Simulation summary

DFT (r2SCAN) predicts that C on O's site near the interface of amorphous SiO2 on amorphous InGaZnO4 (model 2) (within non-crystalline SiO2, 1.7 Å from interface no. 1) (remark: one site in one model; the same calculation in HSE06 missed its lab check) has a +2/+1 trap level above the valence band edge of amorphous InGaZnO4 of 0.94 eV.